Computed values

Q: What does r2SCAN meta-GGA give for a two-dimensional (2D) nanosheet of NiO?
A: The work function Φ is 4.85 eV.

Q: What does DFT (PBE) give for AlCo2Cu2In in P-6m2?
A: The density is 7.933 g/cm^3, the mean nearest-neighbor separation is 2.440 Å, the lattice parameter a is 4.248 Å, the c-axis length is 5.179 Å and the average nearest-neighbor distance at the 11-coordinate Al site is 2.631 Å.

Task: estimate the vdW-DF2 result for F4FeKNa in I4mm.
Answer: maximum local spin moment 3.537 μ_B

Q: What does DFT (PBE) give for NiO6Sr2Te in P4/mcc (remark: not the ground state)?
A: The heat of formation is -1.72 eV atom⁻¹.

Q: What does PET-MAD-S 1.6 (machine-learned potential) give for CsBr in Pm-3m (on the lattice of TlBr)?
A: The longitudinal sound speed in the polycrystalline material is 3.542 km s⁻¹, the aggregate shear-wave velocity V_S is 1.903 km s⁻¹ and the Debye temperature from elastic wave velocities is 198.8 K.
Measurements on unstrained CsBr (CsCl structure, Pm-3m) find a transverse speed of sound of 1.393 km/s (polycrystal, derived from elastic constants and density, VRH average) and a Debye temperature of 123 K (298 K, from Debye-Waller factors, X-ray/neutron diffraction or Mossbauer). Measurements on unstrained CsBr (CsCl type, Pm-3m) find a longitudinal speed of sound of 2.478 km/s (single crystal, 298 K, Hill average of single-crystal constants, ultrasonic pulse).

Task: estimate the SevenNet-0 (machine-learned potential) result for Ge2Sb2Te5 in Cm (-2.4% uniaxial strain along [010]).
Answer: E_strained − E_unstrained 5.850 meV/atom and axial stress under uniaxial loading (tensile positive) -2.421 GPa

Q: What does rigid-ion Morse (force field) give for GeO8Sn3 in C2/m?
A: The volume is 11.3 Å^3/atom.

Q: What does DFT (PBE) give for Sc2InAlO6 in R3 (+1% biaxial strain in the (0001) plane)?
A: The lattice parameter a is 5.320 Å, the c-axis length is 14.06 Å, the density is 4.738 g/cm^3, the mean nearest-neighbor separation is 2.006 Å, the minimum first-shell coordination distance d_min of Al is 1.931 Å and the distance from Al to its farthest first-shell neighbor is 2.011 Å.

Task: estimate the DFT (PBE) result for a sheet of FeSe (remark: doubtful; without LO-TO splitting).
Answer: highest optical phonon frequency at Γ 329 cm⁻¹

Q: What does DFT (PBE) give for GaN3Sc2 in P-3m1?
A: The softest optical mode frequency at q = 0 (negative if unstable) is 108.8 cm⁻¹.

Q: What does DFT (PBEsol) give for CdGe2Mg3N8Si2 in P1 (on the lattice of Mg3ZnGe2Si2N8)?
A: The computed VBM–CBM gap is 2.68 eV.

Q: What does DFT (PBE) give for Al8LuMn4 in I4/mmm (+3.6% shear strain between [110] and [001])?
A: The computed VBM–CBM gap is 0.00 eV.

Q: What does PBE+D4 give for Rb in Im-3m?
A: The incompressibility is 3 GPa.
In the lab, Rb (Im-3m) shows a bulk modulus of 2.5 GPa (bcc).

Q: What does r2SCAN+rVV10 give for Hf3O8W in P1?
A: The electronic DOS in a window of about ±0.4 eV centered on the Fermi energy is 0.402 states/eV per atom.

Q: What does DFT (PBE) give for B4CoFe3 in Imm2?
A: The heat of formation is -0.38 eV atom⁻¹.

Task: estimate the r2SCAN meta-GGA result for GaHgInTe4 in I-4 (+2.25% biaxial strain in the (001) plane).
Answer: directionally averaged hole effective mass (harmonic mean) 0.223 m_e, E_strained − E_unstrained 3.047 meV/atom and average of the two in-plane principal stresses (tension taken as positive) 0.603 GPa

Task: estimate the DFT (PBE) result for BiF6Tl3 in Fm-3m.
Answer: electron effective mass 0.83 m_e

Task: estimate the DFT (PBE) result for In4NdNi in Cmcm.
Answer: volume 22.9 Å^3/atom

Task: estimate the PET-OMat-S+D3(BJ) (machine-learned potential) result for gamma-N5P3 (-3.6% biaxial strain in the (001) plane, other dimensions held).
Answer: E_strained − E_unstrained 46.27 meV/atom and average of the two in-plane principal stresses (tension taken as positive) -24.30 GPa

Q: What does DFT (PBEsol) give for KLiNb2O6 in R32 (at 4 GPa)?
A: The directionally averaged hole effective mass (harmonic mean) is 1.838 m_e.

Task: estimate the DFT (PBEsol) result for MgO3Zn2 in P3m1 (+1.2% biaxial strain in the (0001) plane).
Answer: lattice strain perpendicular to the (0001) planes -1.344 %

Task: estimate the DFT (PBE) result for CdNb2O9Sr3 in P-3m1.
Answer: electron effective mass 0.89 m_e

Task: estimate the DFT (PBE) result for cubic O3SrTi in Pm-3m (on the lattice of BaTiO3).
Answer: softest optical mode frequency at q = 0 (negative if unstable) -247.4 cm⁻¹ and one-third of the trace of the high-frequency dielectric tensor 6.514
When unstrained O3SrTi (perovskite, Pm-3m) is measured, the electronic permittivity is 5.2.

Task: estimate the DFT (PBEsol) result for GaInN2 in P-4m2.
Answer: lattice parameter a 3.335 Å, c-axis length 4.777 Å, density 6.645 g/cm^3 and mean nearest-neighbor separation 2.014 Å